Ir(111) slab with a p(2×2) array of O adatoms in threefold fcc positions (¼ monolayer), I atom (bonded to Hf, and to 3 Ir of the surface) of intact adsorbed HfI4, coverage 0.98 per nm² by r2SCAN+rVV10 (remark: partly dissociated, with a bond stretched by over 18%; at best metastable, as a reacted form is lower; a bond of the surface opens) => bond length I-Hf 3.02 Å, shortest bond length I-Ir (to the surface) 2.73 Å, longest bond length I-Ir (to the surface) 3.17 Å, height above the adsorbate-free surface's top heavy atom 1.2 Å
fluorinated monoclinic HfO2(-111), with 18.3 F per nm², I atom (bonded to Hf of the surface) of reacted HfI4 (split into HfI3 (on F) and I (on Hf)), coverage 0.76 per nm² by r2SCAN+rVV10 (remark: the surface is metastable, as it has a lower form; other products may be lower) => bond length I-Hf (to the surface) 2.76 Å, height above the adsorbate-free surface's top heavy atom 0.7 Å
bare (0001)-oriented ruthenium surface, I atom (bonded to Hf, and to 3 Ru of the surface; one of 2 alike) of intact adsorbed HfI4, coverage 0.99 per nm² by r2SCAN+rVV10 (remark: partly dissociated, with a bond stretched by over 18%) => bond length I-Hf 3.17 Å, shortest bond length I-Ru (to the surface) 2.74 Å, longest bond length I-Ru (to the surface) 2.83 Å, height above the adsorbate-free surface's top heavy atom 2.3 Å
α-cristobalite SiO2(101) slab with single (Q3) silanols at a coverage of 4.9 nm⁻², I atom (bonded to Hf; one of 4 alike) of intact adsorbed HfI4, coverage 0.61 per nm² by r2SCAN+rVV10 => bond length I-Hf 2.68 Å, height above the adsorbate-free surface's top heavy atom 1.9 Å
bare W(110), I atom (bonded to Hf, and to 3 W of the surface; one of 2 alike) of intact adsorbed HfI4, coverage 0.88 per nm² by r2SCAN+rVV10 (remark: partly dissociated, with a bond stretched by over 18%) => bond length I-Hf 3.20 Å, shortest bond length I-W (to the surface) 2.89 Å, longest bond length I-W (to the surface) 2.94 Å, height above the adsorbate-free surface's top heavy atom 2.4 Å